First-principles data

Within PBEsol at r2SCAN's lattice, boron at the carbon position (BC) in 4H-silicon carbide (P6₃mc, no. 186) (4H phase, +1 charge state, C_3v configuration) (remark: may depend on the cell's size and k-points) is found to have an average B–Si bond length over 4 bonds to the defect B of 1.957 Å.